| Formula | Space group | Method | Volume [Å³ per atom] |
|---|---|---|---|
| Bi2MgTe4 | R-3m | r2SCAN+rVV10 | 32.6 |